First-principles data

We ran PET-OMat-S (machine-learned potential) on Mg2HgO3 (Cmcm) and found that its volume is 12 Å³/atom.